Computed values

r²SCAN gives the (11$\bar{1}$) facet of F2 O2 Sr2 [C2/m] (F-terminated, with O beneath) a filled surface states above valence top of 0.18 eV and a tensile surface stress averaged over directions of 1.2 N/m.